Q: What does DD-r2SCANH with spin-orbit coupling give for cubic ordered ZnTe0.75Se0.25 (P-43m, cubic)?
A: The theoretical E_g is 2.10 eV.

Task: estimate the DFT (r2SCAN) result for orthorhombic NpSc5Ru6 (Cmmm, orthorhombic).
Answer: theoretical E_g 0.00 eV